DFT results

Compound; Symmetry; Case; Theory; Remark; Surface energy [J/m²]
HfPdCuIn; F-43m, #216; (110) surface plane, 11.3 Å slab; PET-OMAD-S (machine-learned potential); -; 1.49
alpha-UO3; P-3m1, #164; (10-10) surface plane, 13.0 Å slab; r2SCAN+D3(BJ); -; 0.89
Zr5MoRh4; P4/mmm, #123; (110) surface plane, 9.3 Å slab; PBEsol; -; 1.86
TiNiAl6; C2/m, #12; (010) surface plane, 9.8 Å slab; LDA; doubtful: it includes the strain energy of another functional's geometry; 1.60